Simulation summary

When Cs₂TiGe₃O₉ (P6₃/m) is calculated with r²SCAN shifted to the HSE06 gap, the refractive index at 589 nm (across c) is 1.81 and the refractive index at 589 nm (along c) is 1.89.
We ran r²SCAN+U shifted to the HSE06 gap on Fe₇O₂F₁₄ (P1̄) and found that its refractive index at 589 nm (at 17° from a) is 1.60, its refractive index at 589 nm (at 8° from b) is 1.69 and its refractive index at 589 nm (at 16° from c) is 1.84.